DFT results

Calculations on the neutral Si vacancy in beta-NaFeO2-type MgSiN₂ (supercell size: 32 atoms) with HSEsol yield a calculated largest eigenvalue gap in the neighborhood of the Fermi level of 2.579 eV, a calculated occupied-unoccupied gap of 1.145 eV, a total magnetization of the cell of 4 Bohr magnetons and a largest single-site spin moment (m_max) of 0.583 Bohr magnetons. When undoped MgSiN2 (Pna21) is measured, the band gap is 5.6 eV (X-ray emission and absorption).